* Sr$_{3}$PbSn$_{2}$O$_{9}$ [No. 164]: DFT-r2SCAN formation energy -2.3 eV per atom